- melt-quenched amorphous InGaZnO₄ (quench rate 3 K/ps), O atom (bonded to 1 Ga and 2 Zn; 2.90 Å from the defect) at interstitial H (charge -1; as a hydroxyl; nearest metals Ga at 2.4 Å, Zn at 2.5 Å, Zn at 2.9 Å, Zn at 2.9 Å and Ga at 3.1 Å): DFT (r2SCAN) (remark: not checked against measurements; a learned potential made the glass; metals trap two of the electrons, and in HSE06 such forms are almost never as stable as charge +1; without the cell's charged background, about 0.2 eV higher per unit of positive charge; with the core hole its sign may differ) O 1s XPS binding energy shift (initial-state approximation) referenced to the mean of all O sites in the defect-free film -0.33 eV, O 1s BE shift (initial state only, same atom, defective minus pristine) 0.11 eV